Compound	Symmetry	Case	Functional	Magnetic energy difference E_disordered − E_ordered [meV per spin]	Local magnetic moment ratio m_disordered/m_ordered [%]	Pressure difference Δp (magnetically disordered minus ordered) [GPa]
D019 Co3Pt	P63/mmc	transition: Curie	r2SCAN meta-GGA	312	91	3.5
MnCoAl5	P4/mmm	transition: Curie	r2SCAN meta-GGA	67	95	0.4